According to GGA-PBEsol, BiLaO$_{2}$Te (I4mm) has a ΔE$_{f}$ of -2.0 eV per atom. According to r2SCAN meta-GGA, GaY$_{2}$Al$_{3}$N$_{6}$ (P$\bar{6}$m2) has a ΔE$_{f}$ of -1.1 eV per atom.